tetragonal GaAg₂LaS₄ (space group I4̄) by r2SCAN -> formation energy -1.02 eV/atom
tetragonal CuSc₂La (space group P4mm) by LDA -> formation energy -0.02 eV/atom
trigonal GaInTe₂ (space group P3m1) by rVV10 -> formation energy -0.29 eV/atom
orthorhombic Pb₂GeSi (space group I2₁2₁2₁) by PBEsol -> formation energy 0.32 eV/atom
rhombohedral Sn₂Pb₃S₄Se (space group R3m) by PBEsol -> formation energy -0.52 eV/atom
tetragonal ScLiK₂Br₆ (space group I4/m) by r2SCAN -> formation energy -2.05 eV/atom
tetragonal SnPdRh₂ (space group I4/mmm) by r2SCAN -> formation energy -0.29 eV/atom
ZrCuNi3Ga (space group R3m) by LDA (remark: doubtful: it includes the strain energy of another functional's geometry) -> formation energy -0.40 eV/atom
rhombohedral ZnLaPO (space group R3̄m) by r2SCAN+D3(BJ) -> formation energy -2.11 eV/atom
trigonal Li₂Ag₃NaSb₂ (space group P3m1) by HSE06 -> formation energy -0.33 eV/atom
rhombohedral Al₂InScN₄ (space group R3̄m) by r2SCAN+rVV10 (remark: doubtful: it includes the strain energy of another functional's geometry) -> formation energy -1.25 eV/atom
tetragonal ThCs₂Br₅I (space group I4mm) by HSE06 -> formation energy -2.01 eV/atom